Simulation summary

- NaFeF3 (space group Pnma), (001) surface, 8.1 Å film: DFT-r2SCAN E_vac − E_CBM 2.80 eV
- ZnNaCsS2 (100) surface (space group C2/c), 10.0-Å-thick slab: SCAN E_vac − E_CBM 2.67 eV
- Cd2Cs2SPo2 (010) surface (space group C2/m), 9.4-Å-thick slab: r2SCAN+rVV10 E_vac − E_CBM 2.95 eV
- TlThTe2Br (010) surface (space group P21/m), 4.4-Å-thick slab: DFT-r2SCAN E_vac − E_CBM 3.36 eV
- Cd5S3Se2 (100) surface (space group Imm2), 8.4-Å-thick slab: mTASK E_vac − E_CBM 3.01 eV
- PbCs2F2Cl2 (100) surface (space group I4/mmm), 4.9-Å-thick slab: DFT-HSE06 E_vac − E_CBM 1.02 eV
- ZnGa4As4S (space group R3m), (11-20) surface, 4.0 Å film: mBEEF E_vac − E_CBM 3.72 eV
- cesium hexafluoroaurate (11-20) surface (space group R-3), 4.0-Å-thick slab: optB88-vdW E_vac − E_CBM 6.51 eV
- AlAuS2 (110) surface (space group P2/c), 12.6-Å-thick slab: DFT (LDA) E_vac − E_CBM 4.89 eV
- GdS2 (space group P21/c), (001) surface, 3.9 Å film: PBEsol+SOC E_vac − E_CBM 4.57 eV
- Al2Ga3P2Sb3 (010) surface (space group Cm), 6.2-Å-thick slab: DFT-r2SCAN E_vac − E_CBM 4.83 eV
- Al2In2NP3 (11-20) surface (space group P3m1), 5.8-Å-thick slab: mTASK E_vac − E_CBM 3.33 eV
- NpSeO5, sheet: DFT-r2SCAN E_vac − E_CBM 5.91 eV
- CdNa4As2 (11-20) surface (space group R-3m), 10.2-Å-thick slab: DFT-r2SCAN E_vac − E_CBM 2.88 eV
- ZrHf4S5Se5 (space group Cm), 2D sheet, layer count 1: HSE06+D3 (remark: doubtful) E_vac − E_CBM 4.81 eV
- In4P3Sb, (11-20) film, about 11 Å thick ({110} on the underlying cubic axes), with Bi for the outermost Sb: DFT-HSE06 E_vac − E_CBM 3.79 eV
- HgPbO3 (space group R-3), (11-20) surface, 11.6 Å film: DFT-PBEsol E_vac − E_CBM 6.47 eV
- Ag2SiTe3 (010) surface (space group Cmc21), 11.4-Å-thick slab: DFT-HSE06 E_vac − E_CBM 4.01 eV
- Sn2S3Se (space group Cm), 2D sheet, 2-layer stack: rev-vdW-DF2 (remark: doubtful) E_vac − E_CBM 5.70 eV
- ZnHgS2 (100) surface (space group Pna21), 10.2-Å-thick slab: DFT-r2SCAN E_vac − E_CBM 4.48 eV
- AgBSe2, neutral silver-on-selenium antisite defect (Ag_Se) (3-fold site) in a sheet, periodic cell with 32 atoms: DFT-PBEsol (remark: doubtful) E_vac − E_CBM 4.20 eV
- AlScY2O6 (010) surface (space group P21/c), 8.3-Å-thick slab: HSE12 E_vac − E_CBM 2.00 eV
- Sb2SeTe2 (space group P-1), sheet, 1 layer: DFT (LDA) E_vac − E_CBM 4.70 eV
- Fr2TlRhF6 (space group Fm-3m), (110) surface, 6.5 Å film: DFT-HSE06 E_vac − E_CBM 1.83 eV